First-principles data

Formula	Space group	System	Functional	Remark	Result
a-In-Zn-O (cation ratio In:Zn = 1:2)	-	O atom (bonded to 2 In and 2 Zn; 2.75 Å from the defect) at interstitial H (charge -1; as H on metal; nearest metals Zn at 1.6 Å, Zn at 1.9 Å, In at 2.2 Å, Zn at 3.0 Å and In at 3.4 Å)	r2SCAN	such values missed their lab check; a learned potential made the glass; usually not the lowest form at this charge; the sign means little, as η is near 1	quadrupole coupling C_Q of ¹⁷O -1.44 MHz; field-gradient asymmetry η 0.98
Pd in place of one Si atom 5.4 Å below the Si-terminated C49-TiSi2(021) surface	-	axes a < c < b	r2SCAN+rVV10 on rescaled rev-vdW-DF2 geometries	the same calculation in rev-vdW-DF2 missed its lab check on pure metals; the real surface would probably be partly covered by its own adatoms	substitution energy (Pd taken from solid Pd, Si returned to solid Si) 0.60 eV
single free layer of graphene	-	one impact of a neutral 25 eV Ar atom, incident along the normal, aimed at a point 0.1 Å from the highest C atom, on a line that passes 0.10 Å from C at the top and 1.36 Å from C at the top, slab at 0 K, at the moment of the greatest force on the projectile	r2SCAN molecular dynamics	one trajectory, not a mean	force on the projectile 22.0 eV/Å; distance from the projectile to the nearest C atom 1.54 Å; depth of the projectile (below the host's highest atom, negative above it) -1.24 Å; kinetic energy of the projectile 8.95 eV
Al2=O• dangling bond near the a-Al2O3/1L MoS2 interface	-	1.7 Å into the amorphous Al2O3 from interface 1, total charge 0, reaction: O-H + H′2 → O-H′ + HH′	r2SCAN+rVV10	one path at one site in one model; an end point may not be fully relaxed; more than one step, with one saddle converged; the path dips below its start; only H's modes are counted; not checked against measurements	zero-point correction to the forward barrier (with hydrogen) -0.099 eV; zero-point correction to the forward barrier (with deuterium) -0.070 eV; zero-point correction to the reverse barrier (with hydrogen) -0.070 eV; zero-point correction to the reverse barrier (with deuterium) -0.050 eV; zero-point correction to the reaction energy (with hydrogen) -0.029 eV; zero-point correction to the reaction energy (with deuterium) -0.020 eV
layered hexagonal (held flat) Al0.75Sc0.25N with P on 2.08% of the anion sites	-	stress-free, Al36Sc12PN47 SQS supercell, one configuration	HSE06 on r2SCAN+rVV10 geometries	this method missed its lab check	calculated band gap (counting any defect levels) 2.6 eV
first transition state in the aqueous cleavage of the Al-O bond of Al(OH)2(H2O)-OAl(OH)2(H2O) (a cluster model of Al2O3) by oxalic acid	-	3 further explicit waters, etchant at 1 mol/L, a path on which the metal first binds the new group; at this point: Al-O forms	ωB97M-V/SMD//B3LYP-D4	-	Al-O Wiberg bond order (bond to the leaving group) 0.47; intrinsic atomic orbital charge on the central Al 1.53 e; intrinsic atomic orbital charge on the leaving O -0.88 e; Al-O Wiberg bond order (forming bond) 0.14
Ti (titanium)	P6_3/mmc, no. 194	suspended (10-10)-oriented film, 0.76 nm in thickness,, 6 atomic layers thick, both Ti surface layers 0.85 Å above the subsurface layer as cut, current in the [0001] direction at 300 K	r2SCAN	not checked against measurements; a lower magnetic state may have been missed; the relaxation wasn't fully converged; magnetic here, unlike the bulk, perhaps spuriously; functionals differ widely on its moments	ballistic conductance per width (Fermi level shifted by -0.2 eV) 4.45 G₀/nm; ballistic conductance per width (Fermi level shifted by -0.1 eV) 4.22 G₀/nm; ballistic conductance per width (Fermi level shifted by +0.1 eV) 5.68 G₀/nm; ballistic conductance per width (Fermi level shifted by +0.2 eV) 7.10 G₀/nm
amorphous SiOCN (hydrogen content 11 at.%, cell composition Si40O40N18C10H14)	-	reaction Si-N + CH3OH → Si-OCH3 + H-N of one molecule with one Si-N bond, at one 1.75 Å bond picked for a low product, with the attacked Si bonded to 2 O and 2 N, and the leaving N to 3 Si at angles of 125° and 126° to the bond, before the molecule comes	r2SCAN+rVV10	the glass is a bond-switching model	Bader charge of the attacked Si 3.18 e; Bader charge of the leaving N -2.29 e
Ti3SiC2 (titanium silicon carbide)	P6_3/mmc, no. 194	Ga diffusion by exchange with a vacancy, substitutional on the Si site, paired with V_Si	RPBE on r2SCAN geometries	not checked against measurements	solute-vacancy binding energy (positive if they attract) -0.01 eV
polar Pca2₁ phase of Hf0.75Zr0.25O2 with 12.5 cat.% Gd and compensating vacancies on 3.12% of O sites	-	stress-free, Hf21Zr7Gd4O62 SQS supercell, one configuration	HSE06	not checked against measurements; 4f levels left out	calculated band gap (counting any defect levels) 5.4 eV
HfSiO4 (hafnium silicate)	I4_1/amd, no. 141	(B_Si + Al_Si) complex, charge -1, spin 1/2, about Cs symmetry, nucleus: O with 1 Al at 1.73 Å and 2 Hf at 2.04 to 2.15 Å, 2.77 Å from the atom with the most spin, mean of 2 alike	r2SCAN on HSE06 geometries	in a test radical the isotropic part was over 25% off the all-electron value	isotropic ¹⁷O hyperfine coupling a -3.94 MHz; axial ¹⁷O hyperfine coupling b (A∥ = a + 2b) -5.03 MHz
a-In-Zn-O (cation ratio In:Zn = 1:1)	-	In atom (bonded to 4 O; to 5 O without the defect; 2.40 Å from the defect) at an O vacancy holding one H (charge -1; as H on metal; the missing O was bonded to 1 In and 2 Zn; nearest metals Zn at 1.8 Å, In at 2.4 Å, Zn at 2.4 Å, In at 3.4 Å and Zn at 3.7 Å)	LAK on r2SCAN geometries	such values missed their lab check, which had only other elements; a learned potential made the glass; it may ionize in a larger cell; metals trap two of the electrons, and in HSE06 such forms are almost never as stable as charge +1	quadrupole coupling C_Q of ¹¹⁵In 302 MHz
interstitial P in amorphous Zr41Si11N48	-	relaxed from the largest voids, site-averaged	r2SCAN	a learned potential made the glass	Bader charge of P (at the easiest hop's saddle) -1.24 e; Bader volume of P (at the easiest hop's saddle) 23.7 Å³; magnetic moment of P (at the easiest hop's saddle) 0 μB; distance from P to its nearest atom (at the easiest hop's saddle) 2.27 Å
amorphous 1:3:6 indium-gallium-zinc oxide	-	Zn atom (bonded to 4 O at 1.93 to 2.01 Å), defect-free quenched configuration #5	LAK on r2SCAN geometries	such values missed their lab check; a learned potential made the glass	quadrupole coupling C_Q of ⁶⁷Zn 13.6 MHz
the aqueous cleavage of the Zn-O bond of Zn(OH)(H2O)2-OIn(OH)2(H2O) (a cluster model of an oxide of In, Ga, Zn or Sn, such as IGZO or ITO) by HF2⁻	-	3 further explicit waters, etchant at 1 mol/L, a path on which the metal first binds the new group	PBE0-D3(BJ)/SMD//B3LYP-D4	this method missed its lab check; the change with temperature is unreliable; the metal has fewer neighbors than in many solids, so may react far more easily than its film; the metal may hold too few waters; ωB97M-V's barriers on metals are below measured ones; forms with a further bridge, which can be much lower, were left out	log10 of the Eyring rate per bond in s⁻¹ (80 °C, 1 mol/L of etchant) 7.6
hydroxylated monoclinic ZrO2(-111) surface (4.5 bridging OH/nm²)	-	P atom (bonded to 3 O and C) of intact adsorbed BuPO3H2, adsorbate coverage of 0.75 per nm²	PBEsol ΔSCF on r2SCAN+rVV10 geometries	its lab check passed, but had no case like this; at best metastable, as a reacted form is lower	core-level P 2p3/2 binding energy (from the vacuum level of the adsorbate-free surface, calibrated to one measured line) 137.93 eV